We ran r2SCAN on K3Cu2ZnF9 (P-3m1) and found that its net magnetic moment μ is 0.13 Bohr magnetons per atom.
We ran r²SCAN+rVV10 shifted to the HSE06 gap on AlAgRb2As2 (Ibam, No. 72) and found that its static refractive index n(0) is 2.79, its clamped-ion dielectric permittivity ε(∞) is 7.80, its index of refraction at 589 nm is 3.27, its static electronic birefringence is 0.234, its birefringence at 589 nm is 0.267 and its threshold energy for direct absorption of 1 per micrometer is 1.64 eV.
We ran r²SCAN+rVV10 on AuSbS2 (R-3m) and found that its centre of gravity of the occupied S 3p states with respect to the top of the valence band is -3.65 eV.
When Hf3Ni2Zn3 (P-62m) is calculated with r2SCAN, the plasma frequency is 4.25 eV, the root-mean-square Fermi velocity is 3.71 ×10⁵ m/s, the λ × ρ_0 is 10.9 ×10⁻¹⁶ Ω m², the minimum plasma energy ħω_p is 3.44 eV, the highest plasma frequency ω_p in any direction is 5.52 eV and the best-axis ρλ is 6.37 ×10⁻¹⁶ Ω m².